According to r²SCAN, TiPdCuAl (space group #216) has a number of electrons in occupied 3d states per Ti atom of 2.9, a centre of gravity of the occupied Ti 3d states with respect to the Fermi energy of -2.09 eV, a number of electrons in occupied 4d states per Pd atom of 9.2, a centre of gravity of the occupied Pd 4d states with respect to the Fermi energy of -4.11 eV, a number of electrons in occupied 3d states per Cu atom of 9.7 and a centre of gravity of the occupied Cu 3d states with respect to the Fermi energy of -3.42 eV.

At the r2SCAN+U level, Li2CdFeCl6 (space group P1) shows a hole effective mass at 12° from the b axis of 16 m_e and a hole effective mass at 13° from [10−1] of 42 m_e.

According to r²SCAN, HfRu2Zn (space group #123) has a reflectance dip wavelength of 580 nm and a reflectivity at the bottom of the spectral dip of 33 %.

At the r²SCAN level, Mg4TiNb3N8 (space group #166) shows a number of electrons in occupied 3d states per Ti atom of 2.3, a centre of gravity of the occupied Ti 3d states with respect to the Fermi energy of -4.25 eV, a number of electrons in occupied 4d states per Nb atom of 3.2, a centre of gravity of the occupied Nb 4d states with respect to the Fermi energy of -4.80 eV, a number of electrons in occupied 2p states per N atom of 4.4 and a centre of gravity of the occupied N 2p states with respect to the Fermi energy of -4.57 eV.